With r²SCAN, we obtain for an In atom (bonded to 4 O and 1 H; to 5 O without the defect; 2.00 Å from the defect) at an O vacancy holding one H (charge +1; as H on metal; the missing O was bonded to 2 In and 1 Zn; nearest metals Zn at 1.9 Å, In at 2.2 Å, In at 2.5 Å, Zn at 3.2 Å and In at 3.2 Å) in a-InZnO (In:Zn = 5:1) (remark: such values missed their lab check, which had only other elements; a learned potential made the glass) a nuclear quadrupole interaction constant C_Q(¹¹⁵In) of -201 MHz and an EFG asymmetry parameter η of 0.47.
Calculations on the complex formed by P incorporated on the N sublattice and Li incorporated on the Ga sublattice in GaN (charge +1, spin 1/2, about C1 symmetry, nucleus: Ga with 3 N at 1.92 to 1.95 Å and 1 P at 2.33 Å, 2.33 Å from the atom with the most spin, mean of 2 alike) with PBEsol on HSE06 geometries (remark: this charge is never the stable one; the isotropic part lacks core polarization) yield a gallium-69 contact hyperfine constant of 17.4 MHz and a dipolar hyperfine coupling T(⁶⁹Ga) (A∥ = A_iso + 2T) of 10.2 MHz.
With r2SCAN-D4//ωB97X-D3(BJ), we obtain for gaseous ZrPh(OMe)3 (name: trimethoxo(phenyl)zirconium) (remark: not checked against measurements; the ion is at best metastable) an adiabatic electron affinity (EA_a) of 0.01 eV and a VDE of the anion of 0.88 eV.
Calculations on the decomposition of surface-bound HCOOH to surface-bound HCOO and H on Ru(101̄5) with 8.9 coadsorbed O atoms per nm² (periodic surface cell of 1.35 square nanometres) with rev-vdW-DF2 (remark: this method missed its lab check on clean surfaces' barriers; the layer rearranges into a higher form than its reference, and a lower one may exist; the search may have missed a lower arrangement of the layer; any barrier to entering the layer is left out) yield a transition-state energy relative to the gas-phase reactant of -0.05 eV.
With RPBE on r2SCAN geometries, we obtain for Si in solid solution in ScAl (Pm3̄m, no. 221) (rich limits from the elemental reference phases or the onset of spontaneous vacancy formation, neglecting secondary compound phases) (remark: the same calculation in r2SCAN missed its lab check; this route is in doubt) an equilibrium activation energy for diffusion by the Al vacancy mechanism, relative to its most stable site (Sc-rich limit) of 2.56 eV and an activation energy for Al-vacancy-mediated diffusion at equilibrium under Al-rich conditions, referenced to the most stable site of 3.43 eV.
Calculations on InAlP₂ (P-4m2) with S replacing 1.56% of the P atoms, i.e. 3.4×10²⁰ S atoms per cm³ (neutral dopants arranged periodically in an ordered alloy, fixed undoped r2SCAN cell, without spin-orbit interaction) with r²SCAN (remark: not checked against measurements) yield a Fermi level relative to the conduction band minimum in the rigid-band model of the undoped host with the same number of electrons of 0.182 eV and a D(E_F) for rigid bands of the pure host at matched electron density of 3.5e+21 per eV per cm³.
With optB88-vdW//rev-vdW-DF2, we obtain for atomic H coadsorbed with 5.6 preadsorbed C atoms per nm² on Rh(211) (periodic surface cell of 1.07 square nanometres) (remark: the same calculation in rev-vdW-DF2 missed its lab check on clean surfaces; the layer rearranges into a lower form than its reference) a H₂(g)-referenced formation energy of -0.47 eV and an E_ads − E_ads(clean surface), positive if weaker of 0.05 eV.
With ωB97X-D3(BJ), we obtain for the gas-phase oxidative addition Pt(CH3)2 + HBr → PtH(CH3)2Br (remark: the path may end in a higher isomer of the product) a change in entropy from reactants to products at 298 K and 1 bar of -133.4 J/(mol K) and a zero-point energy difference (products minus reactants) of 13.5 kJ/mol.
With HISS, we obtain for near-interface V_Ge in a SiO₂/Si₀.₅Ge₀.₅(001) stack (Si₀.₅Ge₀.₅ strained to the Si lattice) (d = 3.7 Å into Si₀.₅Ge₀.₅, interface 1, 1 Ge + 3 Si neighbours bonded to the site, E_F at VBM of Si₀.₅Ge₀.₅, Ge reference) (remark: one site in one model; not checked against measurements) a ΔE_f, charge state 0 of 2.58 eV, a ΔE_f, charge state -1 of 3.36 eV and a ΔE_f, charge state -2 of 4.41 eV.
Calculations on N at the Σ17 (530)[001] symmetric tilt grain boundary in bcc W (one solute atom per 0.88 nm²) with r²SCAN (remark: only its sign was checked against measurements) yield a ΔW_sep per solute atom (Rice-Wang), solute at the most stable site of either fracture surface, negative for embrittlement of -1.28 eV and a change in the Griffith work of interfacial separation due to the solute (most stable site on either fracture surface) of -0.23 J m⁻².
With r2SCAN+rVV10, we obtain for the etch step (*N)2SiF2 + ClF3(g) → (*N)SiF3 + *N(ClF2) (ClF3 breaking the Si-N back bond; once the site has reacted with 1 HF) on amorphous Si3N4 with 4.3 F and 4.3 NH per nm² (at the Si that starts bonded to F at 1.58, F at 1.58, N at 1.72 and N at 1.74 Å, whose 1.72 Å bond breaks, 1.16 nm² cell) (remark: one patch of a glass that a learned potential made; one site of one small amorphous model; the surface is metastable, as it has a lower form) a transition-state Hirshfeld charge of the reacting silicon atom of 0.55 e, a transition-state Hirshfeld charge of the reacting chlorine atom of 0.28 e and a transition-state Hirshfeld charge of the reacting fluorine atom of -0.22 e.
Calculations on I-doped cubic ZnS (F-43m) with 1.56% of the S sites substituted (4.0×10²⁰ cm⁻³) (neutral dopants in a periodic supercell, undoped r2SCAN lattice parameters, without SOC) with r²SCAN (remark: not checked against measurements) yield an E_F − E_C of 0.724 eV.
Calculations on the transition state of the gas-phase protolysis Sc(Me-amd)Cp2 + CH3OH → Sc(CH3O)Cp2 + HMe-amd (singlet path; HMe-amd: N,N'-dimethylacetamidine, Me-amd: N,N'-dimethylacetamidinate) with ωB97X-D3(BJ) yield a H···N separation in the nascent bond of 1.69 Å and a Mayer bond order (MBO) of the H–N bond being formed of 0.07.
Calculations on the etch step *AsH + HF(g) → F (on 1 In) + *AsH-H (HF splitting its H-F bond; once the site has reacted with 1 HF) on clean InAs(110) (lateral cell size: 1.57 nm²) with r2SCAN+rVV10 (remark: not checked against measurements; other bonds change too) yield an energy change for the same dissociation from isolated reactants to the lowest-energy product found, in any bonding arrangement of -0.65 eV.
With r²SCAN, we obtain for the pair of substitutional Ga on the Si site and off-centre substitutional O on the Ni site in NiSi (Pnma, no. 62) (MnP prototype, 96-site cell, pair distance d = 3.63 Å vs 4.09 Å between their ideal sites, no host neighbors in common, O 3-fold coordinated by Si) a minimum O-Si distance of 1.74 Å and a displacement of O from the ideal lattice site of 1.13 Å.
With r²SCAN, we obtain for a freestanding 0.48-nm-diameter nanowire oriented along the [100] direction of AuAl₂ (Fm3̄m, no. 225) (wire stoichiometry Al₄Au₂, 6 atoms in the 1D unit cell) a fraction of bulk bonds broken in the ideal cut (bond cutoff 3.12 Å) of 50 % and an undercoordinated atom fraction (as cut, before relaxation) of 100 %.
With binary-encounter-Bethe (BEB) theory on G0W0 levels//ωB97X-D3(BJ), we obtain for gaseous GeH3(iBu) (name: isobutylgermane) (remark: not checked against measurements) a Maxwellian-averaged ionization rate coefficient at an electron temperature of 2 eV of 3e-16 m³/s, a Maxwellian-averaged ionization rate coefficient at an electron temperature of 3 eV of 2.9e-15 m³/s, a Maxwellian-averaged ionization rate coefficient at an electron temperature of 5 eV of 2.1e-14 m³/s and a Maxwellian-averaged ionization rate coefficient at an electron temperature of 10 eV of 1.2e-13 m³/s.
With r²SCAN, we obtain for Mo_Ga-doped α-Ga₂O₃ (R-3c) at 3.12% Ga-site occupancy (1.3×10^21 cm^-3) (neutral dopants in a periodic supercell, undoped r2SCAN lattice parameters, without SOC) (remark: not checked against measurements; one dopant per cell can't show mixed charge states) a number of mobile carriers per dopant in the bands of the host of 0.00.
Calculations on one B atom captured by the N monovacancy in Ti₂AlN (P6₃/mmc, no. 194) with RPBE on rescaled r2SCAN geometries (remark: not checked against measurements) yield a common logarithm of the vacancy content per matrix atom that puts half of the B in B–vacancy complexes at 100 °C of -38.0, a common logarithm of the vacancy content per matrix atom that puts half of the B in B–vacancy complexes at 400 °C of -21.1 and a common logarithm of the vacancy content per matrix atom that puts half of the B in B–vacancy complexes at 800 °C of -13.2.
Calculations on a C atom (in C2CoNO3; bonded to O and Co) of reacted Co(CO)3(NO) (split into C2CoNO3 (on Ir) and CO (on Ir)) on adsorbate-free Ir (111) facet (surface concentration Γ = 0.98 nm⁻²) with r2SCAN ΔSCF on r2SCAN+rVV10 geometries (remark: its lab check passed, but had no case like this; other products may be lower) yield an E_B(C 1s) (E_F = 0, calibrated to one experimental line) of 285.59 eV.
With r²SCAN, we obtain for a Zn atom (neighbours O at 1.91, 1.97 and 2.03 Å; H at 1.66 Å; nearest metal Zn at 2.83 Å; 1.66 Å from the defect) at an O vacancy holding one H (charge +1; as H on metal; the missing O was bonded to 4 Zn; nearest metals Zn at 1.7 Å, Zn at 1.9 Å, Zn at 2.1 Å, Zn at 2.4 Å and Zn at 3.4 Å) in a-GaZnO (Ga:Zn = 1:2) (remark: such values missed their lab check; a learned potential made the glass; the sign means little, as η is near 1) a ⁶⁷Zn NQCC (C_Q) of 15.2 MHz and an EFG asymmetry parameter η of 0.97.
With transition-state theory with Eckart tunneling on r2SCAN-D4//ωB97X-D3(BJ), we obtain for the gas-phase reaction Hf(CH₃O)₄ + PH₃ → Hf(CH₃O)₃(PH₂) + CH₃OH (remark: the same calculation in ωB97M-V missed its lab check on rates) a decadic logarithm of the reaction rate constant in cm³ per molecule per second at 100 °C in the high-pressure limit of -25.7, a decadic logarithm of the reaction rate constant in cm³ per molecule per second at 200 °C in the high-pressure limit of -23.0, a decadic logarithm of the reaction rate constant in cm³ per molecule per second at 300 °C in the high-pressure limit of -21.1 and a decadic logarithm of the reaction rate constant in cm³ per molecule per second at 400 °C in the high-pressure limit of -19.7.
With r²SCAN, we obtain for Pca2₁ ZrO₂ with Y on 12.5% and W on 6.25% of the cation sites (stress-free, single Zr₂₆Y₄W₂O₆₄ special quasirandom structure, lowest-barrier path found without constraints for polarization reversal in 32 formula units) (remark: not checked against measurements; the path passes a structure below both polar states) a ferroelectric switching barrier of 7.8 meV per formula unit.
With HSE, we obtain for Cr incorporated on the Si sublattice in zincblende SiGe (F4̄3m, no. 216) (an ordered alloy, charge 0, spin 1, about Td symmetry, nucleus: Cr with 4 Ge at 2.48 Å, part of the defect and with the most spin) (remark: transition-metal guests' couplings missed their lab check; may be spin-contaminated; the orbital term is left out, and may be large) an isotropic ⁵³Cr hyperfine coupling constant of 13.3 MHz and an axial part (A∥ − A_iso)/2 of the ⁵³Cr hyperfine tensor of 0.00 MHz.